Relaxed structures from a DFT study of randomly placed Mg atoms on Cu sites in Cu (Fm-3m); 12.0 per 100 lattice sites

They can include metastable forms, forms that only their symmetry keeps from distorting, and reference structures, such as a clean host or a free molecule. Many lattices were held, and may come from another functional. Learned potentials proposed many of the starting structures, and made any amorphous part.

A periodic cell (183 Cu and 25 Mg atoms), relaxed in PBEsol with the lattice free:
208
Lattice="3.6287 -9.0552 9.0882 3.6393 -7.2467 -10.9127 12.7666 5.4553 -0.004" pbc="T T T"
Cu 5.417 -7.216 -9.094
Mg 7.346 -5.503 -9.069
Cu 10.877 -5.458 -9.074
Cu 9.057 -3.588 -9.094
Cu 16.341 -3.633 -9.106
Cu 14.519 -1.814 -9.071
Cu 12.777 -3.665 -9.05
Mg 5.454 -9.126 -7.435
Cu 9.098 -9.088 -7.287
Cu 3.538 -7.26 -7.317
Cu 7.355 -7.316 -7.254
Cu 10.932 -7.249 -7.272
Cu 16.319 -5.492 -7.282
Cu 14.576 -3.65 -7.288
Cu 14.574 0.031 -7.348
Cu 5.44 -5.456 -7.205
Cu 9.133 -5.48 -7.213
Cu 12.796 -5.472 -7.237
Mg 10.938 -3.671 -7.202
Cu 7.329 -3.586 -7.181
Cu 12.84 -1.785 -7.248
Cu 9.121 -10.854 -5.486
Cu 10.924 -9.043 -5.514
Mg 5.423 -7.349 -5.461
Cu 9.133 -7.279 -5.485
Cu 12.725 -7.272 -5.485
Cu 16.327 -7.282 -5.467
Cu 3.556 -5.465 -5.494
Cu 7.331 -5.436 -5.52
Cu 5.398 -3.605 -5.505
Cu 12.862 -3.639 -5.456
Cu 11.019 -1.805 -5.464
Cu 14.593 -1.785 -5.466
Cu 12.788 -0.01 -5.501
Mg 5.472 -10.941 -5.412
Cu 7.373 -9.095 -5.401
Cu 10.947 -5.509 -5.429
Cu 14.56 -5.483 -5.445
Cu 16.266 -3.66 -5.446
Cu 9.11 -3.611 -5.394
Cu 7.24 -1.812 -5.401
Cu 10.914 -10.805 -3.685
Cu 9.185 -9.038 -3.679
Cu 12.694 -9.023 -3.669
Cu 14.521 -7.269 -3.693
Cu 7.376 -7.24 -3.665
Cu 9.127 -5.495 -3.717
Cu 12.733 -5.476 -3.694
Cu 11.032 -3.655 -3.742
Cu 3.579 -3.584 -3.651
Cu 7.277 -3.633 -3.722
Cu 5.351 -1.784 -3.713
Cu 9.227 -1.842 -3.681
Cu 12.791 -1.821 -3.684
Cu 11.116 0.03 -3.694
Cu 9.152 -12.63 -3.626
Cu 7.363 -10.898 -3.648
Cu 14.493 -10.737 -3.619
Cu 5.394 -9.08 -3.599
Cu 16.369 -8.94 -3.63
Cu 3.526 -7.304 -3.573
Cu 10.931 -7.266 -3.647
Cu 18.229 -7.218 -3.607
Cu 16.346 -5.467 -3.639
Mg 5.426 -5.428 -3.65
Cu 14.535 -3.629 -3.64
Cu 14.555 -0.019 -3.627
Cu 12.797 1.852 -3.618
Mg 14.544 -12.737 -1.92
Cu 9.201 -10.818 -1.854
Cu 16.367 -10.79 -1.936
Cu 14.555 -8.947 -1.859
Mg 9.214 -3.749 -1.881
Cu 11.026 -1.781 -1.869
Mg 7.228 -1.707 -1.924
Mg 9.257 0.157 -1.943
Cu 11.086 1.863 -1.859
Cu 9.034 -14.453 -1.825
Cu 7.299 -12.557 -1.834
Cu 10.959 -12.627 -1.847
Cu 5.407 -10.908 -1.827
Cu 12.662 -10.76 -1.847
Mg 7.307 -9.043 -1.834
Cu 10.889 -9.012 -1.801
Mg 18.287 -9.018 -1.793
Cu 12.704 -7.313 -1.813
Cu 5.44 -7.227 -1.831
Cu 9.177 -7.17 -1.796
Cu 16.385 -7.21 -1.784
Cu 7.311 -5.506 -1.778
Cu 11.049 -5.503 -1.824
Cu 3.487 -5.448 -1.818
Mg 14.504 -5.439 -1.789
Cu 1.813 -3.624 -1.813
Cu 12.671 -3.609 -1.824
Cu 16.406 -3.638 -1.843
Cu 14.466 -1.872 -1.826
Cu 3.549 -1.801 -1.788
Cu 5.318 -0.043 -1.783
Cu 12.792 0.015 -1.821
Cu 12.866 3.652 -1.807
Mg 5.362 -3.624 -1.69
Cu 5.421 1.759 -0.077
Mg 9.081 -12.583 0.017
Cu 7.254 -10.818 0.043
Cu 10.977 -10.809 0.023
Mg 14.571 -10.71 -0.017
Cu 5.443 -9.059 0.006
Cu 9.144 -9.05 0.027
Cu 16.426 -8.962 0.006
Mg 3.581 -7.265 -0.009
Cu 14.549 -7.283 0.031
Cu 7.292 -7.219 0.037
Cu 10.905 -7.221 0.048
Cu 18.263 -7.147 0.041
Cu 5.471 -5.477 0.036
Cu 16.412 -5.371 0.017
Cu 12.724 -1.803 0.018
Cu 3.598 -0.057 0.016
Cu 0.084 -0.003 0.014
Cu 14.501 -0.003 -0.001
Cu 11.059 0.084 0.028
Cu 12.819 1.824 0.009
Mg 10.932 3.64 -0.015
Cu 7.296 -14.502 0.063
Cu 12.684 -8.972 0.055
Cu 12.705 -5.46 0.069
Cu 9.14 -5.449 0.076
Cu 3.542 -3.658 0.066
Cu 7.313 -3.655 0.073
Cu 11.013 -3.665 0.07
Cu 14.481 -3.616 0.053
Cu 1.807 -1.836 0.077
Cu 5.462 -1.772 0.072
Cu 7.245 0.048 0.055
Cu 9.13 1.734 0.076
Mg 9.22 -1.764 0.151
Cu 16.374 -7.188 1.739
Cu 7.261 -12.66 1.829
Cu 5.448 -10.801 1.787
Cu 7.288 -9.033 1.759
Cu 10.889 -9.034 1.824
Cu 5.468 -7.256 1.812
Cu 9.085 -7.235 1.828
Cu 12.765 -7.204 1.809
Cu 3.644 -5.408 1.818
Cu 7.266 -5.428 1.81
Cu 14.582 -5.414 1.769
Cu 1.786 -3.714 1.803
Cu 5.464 -3.634 1.769
Cu 16.389 -3.608 1.837
Cu 3.693 -1.813 1.782
Cu 14.524 -1.769 1.835
Cu 12.76 0.02 1.839
Cu 12.684 -10.85 1.854
Cu 9.116 -10.813 1.854
Cu 14.627 -9.002 1.858
Cu 10.925 -5.419 1.874
Cu 9.124 -3.657 1.851
Cu 12.75 -3.6 1.859
Cu 7.261 -1.821 1.851
Cu 11.023 -1.771 1.89
Cu 5.519 -0.041 1.851
Cu 9.104 0.059 1.895
Cu 10.942 1.771 1.859
Cu 7.235 -7.249 3.544
Cu 14.59 -3.558 3.549
Cu 7.264 -10.817 3.573
Cu 5.486 -9.052 3.565
Cu 9.057 -9.05 3.57
Mg 12.779 -9.024 3.648
Cu 3.661 -7.185 3.552
Cu 10.891 -7.202 3.554
Cu 14.679 -7.176 3.61
Mg 18.168 -7.2 3.595
Cu 5.5 -5.432 3.585
Cu 9.02 -5.403 3.59
Cu 12.82 -5.416 3.56
Cu 16.373 -5.37 3.574
Cu 3.727 -3.662 3.596
Cu 7.26 -3.602 3.596
Cu 10.917 -3.571 3.592
Cu 9.088 -1.807 3.578
Cu 12.785 -1.734 3.633
Cu 14.606 0.026 3.591
Cu 10.911 -0.028 3.655
Cu 10.847 -8.988 5.343
Cu 7.147 -9.127 5.44
Cu 5.579 -7.194 5.424
Cu 12.809 -7.132 5.358
Cu 3.774 -5.461 5.418
Cu 14.636 -5.44 5.435
Cu 7.244 -5.339 5.417
Cu 9.055 -3.565 5.412
Mg 16.43 -3.529 5.415
Cu 10.855 -1.804 5.413
Cu 5.443 -10.873 5.461
Mg 8.907 -7.31 5.458
Mg 10.885 -5.406 5.456
Mg 12.866 -3.504 5.472
Cu 14.637 -1.614 5.456
Cu 10.864 -7.355 7.239
Cu 12.813 -5.507 7.233
Cu 5.469 -9.028 7.324
Cu 3.721 -7.147 7.256
Cu 8.974 -5.363 7.256
Cu 14.661 -3.559 7.277
Cu 7.178 -7.228 7.363

A periodic cell (183 Cu and 25 Mg atoms), relaxed in PBEsol with the lattice free:
208
Lattice="3.6444 -7.2714 -10.8913 -10.9084 3.6452 -7.2589 7.2696 10.9095 -3.6383" pbc="T T T"
Cu -1.833 3.684 -20.02
Cu 0.018 5.431 -19.976
Cu -1.915 1.857 -18.257
Cu -5.391 -1.723 -18.174
Cu -3.622 3.665 -18.187
Cu -0.037 3.683 -18.199
Cu -1.832 5.42 -18.15
Cu 1.778 5.443 -18.179
Cu -3.581 -0.002 -18.15
Cu 5.415 5.474 -18.136
Cu 0.035 7.27 -18.136
Mg -0.191 1.838 -16.438
Cu 3.696 1.862 -16.356
Cu 1.792 3.605 -16.385
Cu -0.011 5.453 -16.394
Cu -1.801 7.249 -16.396
Cu 0.005 9.084 -16.368
Cu -5.471 -3.635 -16.254
Cu -7.2 -1.76 -16.287
Cu -3.686 -1.788 -16.308
Cu -1.89 -0.062 -16.324
Cu -5.39 0.017 -16.336
Cu -3.572 1.816 -16.336
Cu -1.942 3.72 -16.349
Cu 5.47 3.657 -16.302
Cu -3.639 5.513 -16.334
Mg 3.606 5.458 -16.324
Cu 1.769 7.303 -16.328
Cu 1.831 -1.864 -14.553
Cu -7.215 0.047 -14.551
Cu 7.26 3.668 -14.558
Cu -0.042 7.203 -14.566
Cu -1.731 9.012 -14.563
Cu 1.762 9.105 -14.582
Cu -0.017 -3.661 -14.505
Cu -3.669 -3.61 -14.547
Cu -5.462 -1.805 -14.505
Cu -1.893 -1.835 -14.528
Cu -3.66 -0.027 -14.503
Cu -0.095 0.01 -14.527
Cu 3.784 -0.009 -14.513
Cu -5.366 1.789 -14.544
Cu -1.945 1.805 -14.463
Cu 5.472 1.817 -14.545
Cu 3.719 3.65 -14.473
Cu -3.649 3.665 -14.511
Cu -5.362 5.522 -14.518
Cu 1.791 5.461 -14.549
Cu 5.519 5.507 -14.493
Cu -1.939 5.558 -14.505
Cu 3.641 7.35 -14.543
Cu -3.636 7.362 -14.515
Mg 1.927 1.839 -14.376
Mg -0.141 3.782 -14.401
Cu 5.539 3.617 -12.757
Cu 3.687 5.484 -12.819
Cu 5.43 7.376 -12.774
Cu -0.032 -5.406 -12.7
Cu 1.82 -3.703 -12.722
Cu -1.83 -3.624 -12.701
Cu -3.664 -1.857 -12.732
Mg 3.687 -1.886 -12.702
Mg 0.008 -1.83 -12.713
Cu 1.87 -0.081 -12.733
Cu -8.929 0.037 -12.741
Cu -5.476 -0.017 -12.732
Cu -1.924 -0.019 -12.719
Cu 5.515 -0.02 -12.667
Cu -0.126 1.735 -12.723
Cu -7.216 1.81 -12.713
Cu -3.713 1.802 -12.682
Cu 3.841 1.781 -12.682
Cu 7.243 1.788 -12.733
Cu -5.386 3.654 -12.694
Cu -1.985 3.661 -12.651
Mg 9.052 3.66 -12.657
Cu 1.877 3.8 -12.697
Cu -3.687 5.531 -12.708
Cu 7.278 5.507 -12.731
Cu -1.839 7.294 -12.699
Mg 1.786 7.287 -12.689
Cu -5.421 7.355 -12.703
Cu -3.566 9.055 -12.663
Cu -0.088 9.115 -12.725
Cu -1.794 10.905 -12.682
Cu -0.094 5.537 -12.566
Cu -3.692 -0.064 -10.954
Cu -1.891 1.787 -10.978
Mg 1.89 1.803 -11.032
Cu -0.07 3.62 -11.045
Cu 1.805 -5.372 -10.897
Cu 3.682 -3.694 -10.859
Cu -1.87 -1.8 -10.904
Cu -7.293 -0.027 -10.904
Cu -0.05 -0.029 -10.931
Cu -5.497 1.773 -10.938
Cu 5.505 1.828 -10.867
Cu -9.009 1.875 -10.916
Cu -7.165 3.628 -10.937
Cu 3.7 3.608 -10.932
Cu 7.254 3.599 -10.872
Cu -3.709 3.665 -10.908
Cu 1.954 5.402 -10.89
Mg 5.394 5.438 -10.902
Cu -5.442 5.499 -10.9
Cu -1.96 5.497 -10.921
Cu 9.144 5.483 -10.858
Cu -3.651 7.31 -10.852
Cu -0.118 7.395 -10.887
Cu 3.709 7.399 -10.95
Mg 7.329 7.376 -10.857
Cu 1.759 9.2 -10.92
Cu -0.037 10.889 -10.871
Cu -1.783 12.638 -10.861
Cu 0.011 -3.619 -10.838
Cu 1.86 -1.832 -10.83
Cu 5.566 -1.845 -10.847
Cu 3.751 -0.027 -10.824
Cu -5.426 9.063 -10.788
Cu -1.862 9.122 -10.846
Cu -3.591 10.916 -10.84
Mg -0.057 5.439 -9.205
Cu 1.887 -3.644 -9.091
Cu 3.728 -1.872 -9.133
Cu -3.661 -1.751 -9.105
Cu 0.019 -1.765 -9.134
Cu -5.539 -0.066 -9.123
Cu -1.832 -0.082 -9.097
Cu 1.859 -0.047 -9.113
Cu 5.579 0.003 -9.111
Cu -7.251 1.761 -9.123
Mg -3.691 1.768 -9.087
Mg -0.069 1.793 -9.113
Cu 3.697 1.853 -9.091
Cu -8.984 3.601 -9.144
Cu 1.907 3.64 -9.068
Cu -5.478 3.654 -9.114
Cu -1.93 3.653 -9.146
Cu 7.333 5.35 -9.114
Cu -7.188 5.491 -9.078
Cu -3.697 5.455 -9.102
Cu -5.462 7.272 -9.064
Mg 1.919 7.369 -9.123
Cu -0.058 9.089 -9.059
Cu 3.633 9.233 -9.096
Cu 5.458 3.601 -9.042
Cu 3.639 5.416 -9.02
Cu -1.889 7.31 -9.026
Cu 5.344 7.32 -9.043
Cu -3.659 9.124 -9.023
Cu -1.819 10.902 -9.037
Cu 1.735 10.855 -9.045
Cu -0.017 12.675 -8.995
Mg 7.411 7.197 -7.38
Cu 1.907 -1.801 -7.305
Cu -3.669 -0.068 -7.287
Cu 0.061 -0.042 -7.275
Mg 3.739 0.009 -7.296
Cu -5.541 1.718 -7.254
Cu -1.849 1.779 -7.257
Cu 3.66 3.602 -7.253
Mg -10.794 3.68 -7.339
Cu -3.719 3.674 -7.26
Cu -1.949 5.409 -7.316
Cu 5.436 5.428 -7.317
Cu -3.722 7.244 -7.32
Cu 0.052 7.28 -7.268
Cu -1.811 9.109 -7.277
Mg 5.4 9.237 -7.261
Cu 0 10.859 -7.263
Cu -1.819 -1.756 -7.24
Cu 1.868 1.807 -7.237
Mg -7.287 3.616 -7.229
Cu -5.449 5.469 -7.239
Cu 1.883 5.462 -7.224
Cu 3.643 7.267 -7.202
Cu 1.858 9.133 -7.211
Cu 3.545 10.969 -7.186
Mg -0.02 3.652 -7.104
Cu -1.764 0.03 -5.503
Cu 1.873 -0.019 -5.461
Cu -0.013 1.715 -5.451
Mg -3.681 1.78 -5.46
Cu 3.763 1.863 -5.453
Mg -1.782 7.162 -5.504
Cu 1.853 7.281 -5.461
Cu 7.368 9.061 -5.452
Cu 0.087 -1.698 -5.427
Cu 1.922 3.624 -5.449
Cu -5.498 3.653 -5.385
Cu -1.899 3.68 -5.409
Cu -3.734 5.429 -5.398
Cu 3.637 5.401 -5.446
Cu 0.118 5.486 -5.391
Cu 3.588 9.114 -5.379
Cu 5.404 10.996 -5.39
Mg 5.44 7.183 -5.323
Cu -0.026 3.613 -3.757
Cu 1.89 5.385 -3.662
Cu -1.786 1.783 -3.611
Mg 1.885 1.831 -3.646
Cu 3.73 3.676 -3.624
Cu 3.559 7.246 -3.592
Cu 5.425 9.106 -3.648
Cu 0.033 0.015 -3.545
Cu 0.018 1.919 -1.84
Cu 1.917 3.634 -1.787
Cu 3.611 5.454 -1.836

A periodic cell (183 Cu and 25 Mg atoms), relaxed in PBEsol with the lattice free:
208
Lattice="0.0099 7.2856 10.8928 -0.0057 -10.9377 7.2681 14.5345 0.0115 0.0057" pbc="T T T"
Cu 3.699 -0.036 0.03
Cu 3.72 -1.806 1.797
Mg 10.896 -1.692 1.799
Cu 14.499 -1.647 1.76
Cu 1.836 0.004 1.806
Cu 5.451 0.064 1.834
Cu 9.075 0.107 1.822
Cu 12.723 0.086 1.84
Mg 7.232 -1.736 1.859
Mg 0.063 -3.542 3.398
Cu 3.619 -3.627 3.602
Cu 1.921 -1.764 3.553
Cu 12.69 -1.747 3.639
Cu 0.019 -0.006 3.628
Cu 3.675 -0.003 3.633
Cu 12.698 1.827 3.649
Cu 9.087 -5.529 3.733
Cu 5.461 -5.413 3.673
Cu 10.933 -3.61 3.667
Cu 5.397 -1.797 3.674
Cu 9.096 -1.738 3.718
Cu 7.272 0.106 3.663
Cu 10.88 0.104 3.711
Cu 1.838 1.764 3.704
Cu 5.477 1.787 3.68
Cu 9.085 1.839 3.663
Cu 7.231 -3.652 3.756
Cu 1.821 -7.391 5.447
Cu 9.071 -7.351 5.445
Cu 12.625 -7.359 5.432
Cu 7.254 -5.533 5.43
Cu 3.592 -5.433 5.449
Cu 5.354 -3.612 5.396
Cu 9.142 -3.627 5.362
Cu 10.93 -1.788 5.414
Cu 7.257 -1.728 5.356
Cu 1.875 -0.028 5.403
Cu 5.476 0.014 5.447
Cu 9.058 0.069 5.443
Cu 12.707 0.078 5.428
Cu 3.704 1.777 5.416
Cu 14.493 1.798 5.429
Cu 1.751 3.607 5.403
Cu 12.722 3.645 5.445
Cu 5.525 -7.314 5.509
Cu 10.876 -5.506 5.486
Mg 0.116 -5.421 5.476
Cu 1.937 -3.559 5.472
Cu 12.653 -3.618 5.497
Cu 3.637 -1.768 5.469
Mg 14.531 -1.773 5.537
Cu 7.28 1.827 5.498
Cu 10.884 1.918 5.464
Cu 9.068 3.635 5.491
Cu 3.623 -7.327 7.121
Cu 9.087 -5.531 7.149
Mg 7.26 -3.594 7.127
Cu 7.254 -10.882 7.237
Cu 5.452 -9.167 7.228
Cu 9.073 -9.125 7.241
Cu 7.305 -7.34 7.234
Cu 5.399 -5.472 7.185
Cu 12.659 -5.459 7.213
Cu 10.823 -3.602 7.211
Cu 5.462 -1.762 7.196
Cu 9.07 -1.784 7.206
Cu 7.293 -0.009 7.239
Cu 0.012 3.684 7.243
Mg 3.723 3.701 7.248
Cu 14.504 -10.852 7.27
Cu 1.877 -9.193 7.264
Cu 12.632 -9.193 7.257
Cu 10.907 -7.362 7.252
Mg 14.448 -7.421 7.297
Cu 1.925 -5.432 7.311
Cu 0.016 -3.662 7.333
Cu 3.695 -3.61 7.253
Cu 12.684 -1.863 7.348
Cu 1.861 -1.733 7.3
Cu 3.714 0.029 7.255
Cu 14.421 0.022 7.348
Mg 10.907 0.051 7.264
Mg 1.809 1.724 7.25
Cu 5.496 1.79 7.26
Cu 9.045 1.892 7.282
Cu 12.738 1.932 7.255
Cu 7.238 3.648 7.282
Cu 10.884 3.658 7.301
Cu 1.796 -3.651 9.022
Cu 12.7 -3.676 9.03
Cu 10.838 -1.875 9.039
Cu 0.038 -1.815 9.043
Cu 9.016 0.027 9.043
Cu 3.627 -9.247 9.107
Cu 7.26 -9.126 9.071
Cu 10.902 -9.138 9.085
Mg 5.323 -7.36 9.082
Cu 9.091 -7.429 9.081
Cu 12.683 -7.359 9.14
Mg 1.963 -7.345 9.122
Mg 7.369 -5.518 9.134
Mg 10.836 -5.484 9.083
Cu 14.454 -5.462 9.069
Cu 3.717 -5.33 9.086
Cu 5.511 -3.654 9.107
Cu 9.07 -3.587 9.057
Mg 3.692 -1.809 9.133
Cu 7.21 -1.788 9.053
Cu 12.671 0.025 9.109
Cu 5.531 0.051 9.071
Cu 3.701 1.787 9.126
Cu 7.271 1.833 9.051
Cu 10.897 1.879 9.097
Cu 5.525 3.64 9.095
Cu 9.056 3.643 9.102
Cu 12.656 3.704 9.128
Cu 1.85 3.779 9.13
Cu 14.5 5.419 9.086
Cu 3.731 5.502 9.093
Cu 7.273 5.465 9.094
Cu 10.872 5.451 9.126
Cu 0.011 -9.19 9.158
Cu 1.822 -0.02 9.233
Mg 14.467 1.915 9.248
Cu 10.852 0.059 10.839
Cu 9.031 1.777 10.828
Cu 3.729 3.695 10.836
Cu 9.05 5.497 10.829
Cu 10.877 -7.338 10.927
Cu 14.482 -7.326 10.897
Cu 12.737 -5.486 10.918
Cu 7.246 -3.661 10.93
Cu 14.48 -3.653 10.878
Cu 1.765 -1.988 10.903
Mg 12.635 -1.869 10.871
Cu 5.572 -1.807 10.946
Mg 9.048 -1.8 10.923
Cu 14.483 -0.071 10.885
Cu 3.763 0.034 10.934
Cu 7.229 0.072 10.906
Cu 1.942 1.921 10.86
Cu 5.487 1.859 10.897
Cu 7.253 3.62 10.87
Cu 10.862 3.631 10.854
Cu 5.483 5.483 10.861
Cu 12.734 5.542 10.85
Cu 7.308 -7.367 10.952
Cu 5.439 -5.469 10.974
Cu 9.08 -5.507 11.024
Mg 1.836 -5.359 10.988
Cu 10.851 -3.723 11.009
Cu 3.743 -3.627 10.959
Cu 12.627 1.821 10.973
Cu 0.012 3.768 11.009
Cu 1.859 5.487 10.957
Cu 3.672 -7.312 11.084
Mg 1.802 -0.031 12.584
Cu 0.007 1.811 12.564
Cu 1.964 3.653 12.616
Cu 12.629 3.681 12.606
Cu 5.547 -7.302 12.697
Cu 10.907 -5.565 12.717
Cu 7.267 -5.494 12.725
Cu 14.469 -5.474 12.738
Cu 9.016 -3.694 12.74
Cu 12.704 -3.718 12.713
Cu 5.54 -3.639 12.741
Cu 3.711 -1.885 12.674
Cu 5.488 -0.014 12.706
Cu 12.73 -0.048 12.68
Cu 9.013 0.073 12.75
Cu 10.839 1.731 12.662
Cu 3.737 1.873 12.681
Cu 5.473 3.649 12.729
Cu 3.719 -5.389 12.761
Cu 1.819 -3.588 12.824
Cu 14.503 -1.904 12.756
Cu 7.251 -1.806 12.786
Cu 10.856 -1.764 12.759
Cu 7.188 1.806 12.758
Mg 9.07 3.507 12.76
Cu 1.785 -5.497 14.429
Cu 5.546 -5.419 14.542
Cu 7.323 -3.671 14.547
Mg 10.876 -3.672 14.527
Cu 14.435 -3.692 14.501
Cu 3.712 -3.645 14.506
Cu 1.819 -1.845 14.531
Cu 9.01 -1.803 14.518
Cu 12.721 -1.781 14.498
Cu 10.817 -0.07 14.52
Cu 0.037 -0.022 14.511
Cu 7.222 0.005 14.539
Mg 12.615 1.761 14.451
Cu 1.88 1.852 14.452
Cu 9.037 -5.542 14.559
Cu 12.704 -5.539 14.563
Cu 5.518 -1.891 14.559
Mg 3.738 -0.034 14.588
Mg 1.807 -3.715 16.304
Cu 5.495 -3.669 16.336
Cu 12.751 -3.647 16.346
Cu 7.273 -1.835 16.327
Cu 10.869 -1.819 16.326
Cu 14.487 -1.835 16.259
Cu 9.027 -3.639 16.352
Cu 3.709 -1.912 16.368
Cu 10.856 -3.605 18.068
